Compound, Symmetry, Method, Principal EFG component Vzz at the Sr site [×10²¹ V/m²], ηQ(Sr), Sr quadrupolar coupling magnitude [MHz], Highest NQR transition frequency for Sr [MHz], Principal EFG component Vzz at the Zn site [×10²¹ V/m²], ηQ(Zn)
NiZnSr3O6, R-3c, r2SCAN+U, -6.30, 0.95, 46.5, 7.14, -4.90, 0.00